r2SCAN gives brittle cleavage along a (111) sheet of Mn solutes occupying Cu lattice sites in copper (Fm-3m) (Mn coverage 6.03 atoms nm⁻² or 1 per 3 primitive 1×1 cells, no net cell charge, cleavage through a 2.06 Å interlayer gap, Mn on the relaxed free surface after separation) a work function (of the face with Mn) of 4.55 eV.
r2SCAN+rVV10 predicts that a pseudomorphic monolayer of Cu on Pt(111) (remark: the program warned about an electronic state; the added element's arrangement is assumed) has a work function of 4.71 eV.
LDA on rescaled PBEsol geometries predicts that a (3-1-20)-oriented surface of cobalt (P63/mmc) (vicinal, unreconstructed, terrace plane: (10-10), terrace termination: short d12, edge termination: 2nd lowest PBEsol energy, min. CN: 5 (Co)) (remark: not checked against measurements) has a work function of 4.65 eV. Measurements on Co (phase not stated) find a work function of 5 eV (clean surface in vacuum).
r2SCAN predicts that brittle cleavage along a (111) sheet of Zr solutes occupying Co lattice sites in cobalt disilicide (Fm-3m) (fluorite-type structure, 2.05 Zr per nm² (1 per 4 primitive surface cells), charge-neutral cell, cleaved between atomic planes 1.53 Å apart, Si-terminated on both sides, Zr on the relaxed surface after cleavage) has a work function (of the face with Zr) of 4.52 eV.